Q: What does SG4 give for Hg substituting for Au in Ti3Ni2Au3 (space group P-62m) (1 in 9)?
A: The DOS near E$_F$ (about ±0.4 eV) is 0.946 states/eV per atom.

Task: estimate the DFT (LDA) result for a $\mathrm{Zr_{Ti}}$ center (site 2 of 2) in Ti$_8$GaC$_4$ (space group I4/m) (6.25% Zr).
Answer: DOS near E$_F$ (about ±0.4 eV) 0.626 states/eV per atom

Q: What does DFT-PBEsol give for a neutral $\mathrm{v_{Al}}$ center in TiVAl$_2$ (space group P4/mmm) (36-atom cell)?
A: The DOS near E$_F$ (about ±0.4 eV) is 0.835 states/eV per atom.

Task: estimate the WC result for ordered BaLaZr$_{1.5}$Ti$_{0.5}$N$_5$ (space group I4mm).
Answer: DOS near E$_F$ (about ±0.4 eV) 0.554 states/eV per atom

Q: What does hybrid DFT (HSE06) give for a neutral $\mathrm{Sr_{i}}$ center in Sr$_3$Rh$_2$Zn (space group R-3c) (24-atom cell) (remark: doubtful: the average over energy may be far from the value at the Fermi level itself, and can even change the other way)?
A: The DOS near E$_F$ (about ±0.4 eV) is 0.388 states/eV per atom.

Q: What does rMS-RPBEl give for V$_{12}$Al$_3$Ge (space group Pmmm)?
A: The DOS near E$_F$ (about ±0.4 eV) is 1.302 states/eV per atom.

Task: estimate the DFT (r2SCAN) result for a $\mathrm{Ge_{C}}$ center in HfTa$_2$AlC$_2$ (space group P6$_3$/mmc) (1 in 16).
Answer: DOS near E$_F$ (about ±0.4 eV) 0.270 states/eV per atom

Task: estimate the hybrid DFT (HSE06) result for Rh$_3$CoNi$_{12}$ (space group P4/mmm).
Answer: DOS near E$_F$ (about ±0.4 eV) 0.391 states/eV per atom, spin polarisation near the Fermi level -51.84 % and highest spin moment of any atom 2.278 μ_B

Q: What does DFT (r2SCAN) give for Si substituting for Ga (next to 2 N) in Ga4NAs3 (space group Amm2) (1 in 16)?
A: The DOS near E$_F$ (about ±0.4 eV) is 0.091 states/eV per atom.

Task: estimate the optB88-vdW result for a $\mathrm{Bi_{Ge}}$ center in ordered Si$_{1.5}$Ge$_{0.5}$C (space group P2) (1 in 4).
Answer: DOS near E$_F$ (about ±0.4 eV) 0.084 states/eV per atom

Q: What does r2SCAN+D3(BJ) give for TaW$_2$MoS$_8$ (space group Cm)?
A: The DOS near E$_F$ (about ±0.4 eV) is 0.232 states/eV per atom.

Q: What does r2SCAN+SOC give for BaSr$_4$La (space group Amm2)?
A: The DOS near E$_F$ (about ±0.4 eV) is 1.681 states/eV per atom.

Task: estimate the AM05 result for Nb2MoSiGe (space group Pmc21).
Answer: DOS near E$_F$ (about ±0.4 eV) 0.637 states/eV per atom and ΔH$_{mix}$ relative to Nb$_2$MoSi$_2$ (P4/mbm) and Nb$_2$MoGe$_2$ (P4/mbm) 1.014 meV atom⁻¹

Task: estimate the hybrid DFT (HSE06) result for Fe$_4$NiAl$_3$ (space group Cmmm).
Answer: DOS near E$_F$ (about ±0.4 eV) 0.301 states/eV per atom, spin polarisation near the Fermi level -15.61 % and highest spin moment of any atom 2.688 μ_B

Task: estimate the hybrid DFT (HSE06) result for a neutral $\mathrm{Cd_{Te}}$ center (next to 4 Cd and 2 Mg) in ordered Mg$_{0.5}$Cd$_{0.5}$Te (space group C2/m) (48-atom cell).
Answer: DOS near E$_F$ (about ±0.4 eV) 0.095 states/eV per atom

Task: estimate the optB88-vdW result for a neutral $\mathrm{V_{Sr}}$ center in Sr$_2$In$_3$ (space group Fdd2) (30-atom cell).
Answer: DOS near E$_F$ (about ±0.4 eV) 0.630 states/eV per atom

Task: estimate the DFT-PBEsol result for Y$_5$Ni$_2$Te (space group Fmmm).
Answer: DOS near E$_F$ (about ±0.4 eV) 1.015 states/eV per atom

Q: What does HSE06+D3(BJ) give for TaBSe (space group R-3m)?
A: The DOS near E$_F$ (about ±0.4 eV) is 0.155 states/eV per atom.

Q: What does DFT-PBEsol give for a $\mathrm{Ni_{Cu}}$ center (site 4 of 4) in Co$_2$PtCu$_4$Al$_3$ (space group P3m1) (1 in 12)?
A: The DOS near E$_F$ (about ±0.4 eV) is 0.798 states/eV per atom, the spin polarisation near the Fermi level is -37.19 %, the net μ$_{spin}$ per cell is 5.476 μ_B and the highest spin moment of any atom is 1.053 μ_B.

Q: What does r2SCAN+SOC give for a neutral $\mathrm{V_{Ba}}$ center (4-fold site) in Ba$_5$Mg$_4$In$_4$ (space group P-1) (26-atom cell)?
A: The DOS near E$_F$ (about ±0.4 eV) is 0.747 states/eV per atom.

Q: What does HISS give for a $\mathrm{Re_{Mo}}$ center in MoNi$_5$ (space group F-43m) (1 in 4)?
A: The DOS near E$_F$ (about ±0.4 eV) is 0.633 states/eV per atom.

Q: What does DFT (r2SCAN) give for Ir$_5$Co$_4$ (space group I4/mmm) (remark: not the ground state)?
A: The DOS near E$_F$ (about ±0.4 eV) is 1.121 states/eV per atom, the spin polarisation near the Fermi level is -18.66 % and the highest spin moment of any atom is 1.973 μ_B.

Q: What does DFT (r2SCAN) give for a neutral $\mathrm{V_{Mn}}$ center (next to 3 Co and 3 Mn) in Nb$_3$Mn$_5$Co$_3$Al (space group P3m1) (36-atom cell)?
A: The DOS near E$_F$ (about ±0.4 eV) is 1.135 states/eV per atom.

Task: estimate the hybrid DFT (HSE06) result for a neutral $\mathrm{As_{Si}}$ center in Ti$_2$SiAs$_3$ (space group P-4m2) (48-atom cell).
Answer: DOS near E$_F$ (about ±0.4 eV) 0.268 states/eV per atom